DFT results

* ordered Ta0.5Nb0.5C (P-6m2, #187), +0.75% biaxial strain in the (0001) plane: PET-MAD-S 1.6 (machine-learned potential) energy relative to the unstrained cell 1.976 meV/atom, mean in-plane stress, positive in tension 3.592 GPa
* Ni3Pt (Pm-3m), on the lattice of Ni3Fe: PBE density of states within about 0.2 eV of the Fermi level 1.471 states/eV per atom, spin polarisation near the Fermi level -66.20 %, largest spin moment on one atom 0.698 μB
* PbBaF2Cl2 (R-3m, #166): PET-MAD-S 1.6 (machine-learned potential) bulk modulus 36 GPa
* perovskite barium zirconium sulfide, +3% biaxial strain in the (100) plane, other dimensions held: r2SCAN (remark: doubtful) mean electronic relative permittivity 6.347, long-wavelength refractive index (mean over directions) 2.519